Calculated properties

HSE06 on r²SCAN geometries run on amorphous In-Ga oxide (In:Ga = 1:5), O atom (bonded to 1 In and 2 Ga; 2.27 Å from the defect) at an O vacancy holding one H (charge +1; as H on metal; the missing O was bonded to 3 Ga; nearest metals Ga at 2.0 Å, Ga at 2.2 Å, Ga at 2.7 Å, Ga at 3.0 Å and Ga at 3.3 Å) (remark: such values missed their lab check; a learned potential made the glass; includes a lasting rearrangement of the glass) finished: ¹⁷O quadrupole coupling C_Q (eQV_zz/h) = 6.18 MHz
transition-state theory on optB88-vdW//r²SCAN+rVV10 run on non-crystalline TiO2 with 4.1 surface OH groups per square nanometer, reaction O-[C5H13O2Si]* + MoO2Cl2 → O-MoOCl2(O[C5H13O2Si])* at a full inhibitor layer of trimethoxy(propyl)silane (bound by Si(nPr)(OMe)3 + H* → SiC5H13O2* + CH4O; 2.0 per nm²), less one molecule per cell,, supercell area 1.46 nm², p_gas = 10 Pa (remark: not checked against measurements; from a constrained structure, not a true saddle; one patch of a glass that a learned potential made; with estimated vibrations) finished: log10 of the rate constant from the adsorbed state in s⁻¹ at 400 °C = 5.0
PBEsol on rescaled r²SCAN geometries run on aluminum (Al) (Fm-3m), hydrogen diffusing interstitially (remark: the same calculation in r2SCAN missed its lab check on activation energies) finished: Em (3D diffusion, without ZPE) = 0.19 eV, 3D diffusion barrier with r2SCAN zero-point correction = 0.15 eV
rev-vdW-DF2//r²SCAN+rVV10 run on β-Si3N4(0001) with surface group densities of 6.0 nm⁻² for OH and 6.0 nm⁻² for NH, etch step (*N)2(*NH)Si(OH) + H2O(g) → (*N)(*NH)Si(OH)2 + *NH (H2O breaking the Si-N back bond (to *N)), lateral cell size: 1.50 nm² (remark: not checked against measurements; the surface is metastable, as it has a lower form) finished: E_ads = E(surface + reactant) − E(surface) − E(reactant) = -0.58 eV, E(product) − E(separated reactants) = 0.65 eV, ΔE_rxn (separated reactants → product, best site found) = 0.07 eV
rev-vdW-DF2 run on bond cleavage in MoO(NH3)Cl2* yielding MoO(NH2)Cl2* and H* on the Mo/N-terminated (001) facet of β-phase Mo2N (remark: this method puts whole depositions too far uphill) finished: reaction energy for separately adsorbed reactants and products = -1.11 eV
optB88-vdW//rev-vdW-DF2 run on cyclo[CH2CH2CH2CH2CH]* + * → cyclo[CH2CH2CH2CHCH]* + H* on IrAl(110) (Al/Ir-terminated) (remark: not checked against measurements) finished: reaction energy for separately adsorbed reactants and products = -0.66 eV
r²SCAN + T-matrix and Boltzmann transport run on 3C-SiC (F-43m), La on C's site, charge +3, La relaxed off the site, no free-carrier scattering (remark: this method missed its lab check on dopants that give free carriers; the defect's scattering is probably a little low; may not be converged in the phonon mesh) finished: κL at 300 K with 1 × 10¹⁷ defects/cm³ = 500 W m⁻¹ K⁻¹, 300 K lattice thermal conductivity at a defect density of 1E18 cm-3 = 465 W m⁻¹ K⁻¹, 300 K lattice thermal conductivity at a defect density of 1E19 cm-3 = 330 W m⁻¹ K⁻¹, κ_latt(300 K) at a defect concentration of 1×10²⁰ cm⁻³ = 133 W m⁻¹ K⁻¹
r²SCAN run on (113) twin boundary in C54 TiSi2, axis convention a < b < c (shortest to longest) (remark: not checked against measurements) finished: interfacial energy of the grain boundary = 1.369 J/m², grain boundary excess volume per unit area = 0.22 Å
r²SCAN+rVV10 run on polar orthorhombic HfO2 (space group 29) with a cation-site Ce fraction of 6.25%, (001) film with εxx = εyy = -2% in the film plane, one quasirandom Hf30Ce2O64 supercell, monodomain, index 1 for the long axis, index 3 for the polarization direction relative to fluorite (remark: not checked against measurements) finished: C44 = 99 GPa, C55 = 105 GPa, C66 = 152 GPa
ωB97M-V//ωB97X-D3(BJ) run on gas-phase dissociation SiMe(NMe2)2⁺ → Si(NMe2)2⁺ + CH3 (remark: not checked against measurements) finished: E_diss at 0 K = 4.20 eV
HSE06 on r²SCAN+rVV10 geometries run on TiO2:Zr (rutile, 1 Zr_Ti in 8 f.u.), (110) film, 0% epitaxial strain, C2/m structure (remark: not checked against measurements; for one orientation of the dopants) finished: theoretical bandgap energy = 3.53 eV
LAK on r²SCAN geometries run on a-InGaZnO4 (cooling rate 270 K/ps), In atom (bonded to 5 O; to 6 O without the defect; 2.65 Å from the defect) at an O vacancy holding one H (charge -1; as H on metal; the missing O was bonded to 2 In and 2 Zn; nearest metals Zn at 1.7 Å, Zn at 1.9 Å, In at 2.7 Å, In at 2.7 Å and Ga at 3.2 Å) (remark: such values missed their lab check, which had only other elements; a learned potential made the glass; metals trap two of the electrons, and in HSE06 such forms are almost never as stable as charge +1; includes a lasting rearrangement of the glass) finished: ¹¹⁵In quadrupolar coupling constant C_Q = 336 MHz
ωB97M-V/SMD//B3LYP-D4 run on reaction Si(OH)3-SiH3 + H2O (Si-Si cleavage, aqueous, Si cluster model), 2 additional explicit water molecules, pure water, associative mechanism (remark: this method missed its lab check) finished: Gibbs free energy of the reactant complex relative to the separated reactants at 25 °C = 15.3 kJ/mol, relative free energy ΔG of the adduct IM1 at 25 °C (separated reactants taken as zero) = 95.9 kJ/mol, ΔG(IM2) relative to isolated reactants (adduct, T = 25 °C) = 67.9 kJ/mol, Gibbs energy of the third transition state relative to the separated reactants (Si-Si breaks, 25 °C) = 94.7 kJ/mol, relative free energy of the product complex (PC) at 25 °C, with the sum of the isolated reactants set to zero = -102.8 kJ/mol
r²SCAN+rVV10 run on wurtzite ZnO with titanium substituted on 2.08% of cation sites and a compensating cation-vacancy concentration of 2.08% of cation sites, fully relaxed, single Zn46TiO48 SQS, single domain (remark: not checked against measurements) finished: C11 = 195 GPa, C12 = 122 GPa, C13 = 108 GPa, C33 = 205 GPa, C44 = 35 GPa
RPBE//rev-vdW-DF2 run on the reaction Ni(iPr-amd)2* → Ni(CH3CH(CH2)NC(CH3)NCH(CH3)CH3)(iPr-amd)* + H* on Al/Ni-terminated NiAl(110), iPr-amd: N,N'-diisopropylacetamidinate finished: TS energy vs. gas-phase reactant = 2.24 eV
harmonic transition-state theory on optB88-vdW//rev-vdW-DF2 run on RuO4* dissociation to RuO3* + O* on O/Ru(0001) with an initial coverage of 5.9 O atoms/nm², periodic surface cell of 1.02 square nanometres (remark: the same calculation in rev-vdW-DF2 missed its lab check on clean surfaces' barriers; no saddle was found on the path; may be too fast, as any rise to the separated fragments isn't counted) finished: log₁₀ of the reaction probability per gas-surface collision at 300 °C, without blocking by the layer = 0.0
r²SCAN + T-matrix and Boltzmann transport run on zinc-blende BP (F-43m), Ta on B's site, neutral, 2 unpaired electrons (remark: this method missed its lab check; leaves out scattering by the defect's spin or reorientation) finished: κL at 300 K with 1 × 10¹⁷ defects/cm³ = 466 W m⁻¹ K⁻¹, 300 K lattice thermal conductivity at a defect density of 1E18 cm-3 = 431 W m⁻¹ K⁻¹, 300 K lattice thermal conductivity at a defect density of 1E19 cm-3 = 293 W m⁻¹ K⁻¹, κ_latt(300 K) at a defect concentration of 1×10²⁰ cm⁻³ = 103 W m⁻¹ K⁻¹
HSE06-D3(BJ)//r²SCAN+rVV10 run on hydroxylated m-ZrO2(-111) with 4.5 bridging OH/nm², reaction [C6H5N]H* + HfCl4 → [C6H5N]HfCl3* + HCl at a full inhibitor layer of aniline (bound by aniline + OH* → C6H6N* + H2O; 2.3 per nm²), 1.33 nm² periodic slab model (remark: not checked against measurements) finished: ΔE_rxn (separated reactants → separated products) = -1.27 eV
HSE run on an O vacancy near the interface of amorphous SiO2 on amorphous InGaZnO4, 3.3 Å into the amorphous InGaZnO4 from interface 1, at a site bonded to 1 Ga + 1 In + 2 Zn (remark: one site in one model; one charge is only metastable; the glass itself may hold the carrier; includes a wider rearrangement of the stack; not converged with the cell's size; a lower structure may be missing; this method missed its lab check) finished: (+2/0) charge transition level above the a-SiO2 VBM = 3.25 eV, trap depth below the conduction band of amorphous SiO2, +2/0 transition = 4.22 eV
r²SCAN run on bixbyite In2O3 (Ia-3), Mg on In's site next to a vacancy of O, charge +1, on the In site with 6 O at 2.13 to 2.23 Å, atom: O with 1 Mg at 2.10 Å and 3 In at 2.11 to 2.27 Å, 2.1 Å from the defect finished: net Bader charge on O in the ground state = -1.34 e, O Bader charge variation ΔQ with respect to the perfect lattice = -0.05 e
ωB97M-V/C-PCM//B3LYP-D4 run on F⁻-induced rupture of the Ge–Ge bond in the model SiGe cluster GeH(GeH3)(SiH3)-GeH3 in water, 3 additional explicit water molecules, 1 M etchant, direct pathway without adduct formation (remark: this method missed its lab check) finished: Gibbs free energy of the reactant complex relative to the separated reactants at 25 °C = 46.6 kJ/mol, G_rel of the intermediate after bond scission and attachment of a new group to the center (25 °C, reference: separated reactants) = 134.4 kJ/mol, ΔG‡ of TS2 (Ge–O bond making with H transfer, 25 °C) measured from the separated reactants = 159.7 kJ/mol, relative free energy of the product complex (PC) at 25 °C, with the sum of the isolated reactants set to zero = 73.7 kJ/mol
DD-PBE0 on HSE06 geometries run on monoclinic hafnium oxide (P2_1/c), nearest-neighbor O_{i}–O_{i} pair, charge -1, spin 1/2, about C1 symmetry, nucleus: Hf with 8 O at 2.05 to 2.33 Å, 2.16 Å from the atom with the most spin (remark: this charge is never the stable one; the isotropic part lacks core polarization) finished: ¹⁷⁷Hf Fermi contact hyperfine interaction = -19.6 MHz, ¹⁷⁷Hf anisotropic hyperfine parameter b (A∥ = a + 2b) = -0.62 MHz
HSE06 + Boltzmann transport with a constant mean free path run on BaIrP (P213), r2SCAN structure (remark: the same calculation in r2SCAN missed its lab check) finished: apparent carrier density 1/(e·abs(⟨RH⟩)) at 295 K = 0.619 ×10²² cm⁻³, Hall mobility μH at 295 K per nanometer of mean free path = 2.59 cm²/Vs
ωB97M-V//r²SCAN+rVV10 run on ClF3 on amorphous Al2O3 with fluorine at 7.2 per nm², intact molecule, surface coverage 0.90 nm^-2 (remark: not checked against measurements; partly dissociated, with a bond stretched by over 18%; one small patch, and a learned potential made the glass; the surface is metastable, as it has a lower form; a bond of the surface opens) finished: adsorption energy E_ads (negative = exothermic) = -1.45 eV